MoI adsorbed on Mo/Si-terminated tetragonal MoSi2(110) by optB88-vdW//rev-vdW-DF2 (remark: the same calculation in rev-vdW-DF2 missed its lab check) → E_form (ref. Mo(s), HI(g), H2(g)) -0.56 eV
CH2CHC adsorbed on η2-CuAl(001) terminated by Al and Cu (axes b < c < a) by rev-vdW-DF2 (remark: this method missed its lab check) → formation energy w.r.t. CH4(g) + H2(g) 3.69 eV
CH3CH2O adsorbed on Ru(0001) precovered with 2.0 CH2CHCHCH2 per nm², 1.02 nm² cell by rev-vdW-DF2 (remark: this method missed its lab check on clean surfaces) → formation energy referenced to gas-phase CH4, H2O and H2 0.88 eV, weakening of adsorption relative to the clean surface (positive if weaker) 0.18 eV
C2H5* on Mo(110) at an EtCp precoverage of 2.3 nm⁻², slab area 1.75 × 10⁻¹⁴ cm² per cell by rev-vdW-DF2 (remark: this method missed its lab check on clean surfaces) → formation energy w.r.t. CH4(g) + H2(g) 0.90 eV
Al(dmap)Cl adsorbed on Al-terminated Ni2Al3(10-11), dmap: 1-dimethylamino-2-propoxide by RPBE//rev-vdW-DF2 (remark: the same calculation in rev-vdW-DF2 missed its lab check) → formation energy with respect to solid Al and gas-phase CH4, H2O, NH3, HCl and H2 2.65 eV
interstitial oxygen near the SiO2-on-Si0.5Ge0.5(001) interface, Si0.5Ge0.5 strained to Si, 3.7 Å into the amorphous SiO2 from interface 2, bonded to 1 O + 1 Si at charge 0, bonded to 2 Si at charge -2, Fermi level at the VBM of Si0.5Ge0.5, against O2 molecules by HSE06 (remark: one site in one model; its depth differs with its charge; not checked against measurements) → formation energy, charge state -1 1.11 eV
Al(N(CH3)2)Br adsorbed on Al-terminated D023-ZrAl3(110) by r2SCAN+rVV10//rev-vdW-DF2 (remark: the same calculation in rev-vdW-DF2 missed its lab check) → formation energy relative to Al(s), HBr(g), CH4(g), NH3(g) and H2(g) -1.32 eV
CHC adsorbed on Ni-terminated δ-Ni2Si(100) (axes b < a < c) precovered with 15.3 Si per nm², slab area 1.05 × 10⁻¹⁴ cm² per cell by rev-vdW-DF2 (remark: this method missed its lab check on clean surfaces) → formation energy w.r.t. CH4(g) + H2(g) 2.91 eV, weakening of adsorption relative to the clean surface (positive if weaker) -0.33 eV
interstitial H near the interface of SiO2 on GaN(1-100), 0.9 Å into the amorphous SiO2 from interface 2, bonded to 1 O at charge +1, bonded to 1 Si at charge -1, Fermi level at the VBM of GaN, against H2 molecules by HISS (remark: one site in one model; not checked against measurements) → formation energy, charge state +1 -2.87 eV
interstitial H near the interface of SiO2 on Si(001) subjected to 1.5% biaxial tensile strain, 1.2 Å into the amorphous SiO2 from interface 1, bonded to 1 Si at charge +1, bonded to 1 H at charge -1, Fermi level at the VBM of Si, against H2 molecules by HSE06 (remark: one site in one model; its rebonding leaves an atom further out short of a bond; the H stays a proton, with its electrons on the stack's own atoms; not checked against measurements) → formation energy, charge state 0 1.17 eV
Ni(CO)2 surface species on a NiAl(100) slab with aluminum termination by rev-vdW-DF2 (remark: this method missed its lab check) → formation energy ΔEf with respect to solid nickel and gaseous CH4, H2O and H2 1.68 eV
Hf(NH)Br3 on Hf/N-terminated HfN(100) by optB88-vdW//rev-vdW-DF2 (remark: the same calculation in rev-vdW-DF2 missed its lab check) → formation energy ΔEf with respect to solid hafnium and gaseous HBr, NH3 and H2 -9.65 eV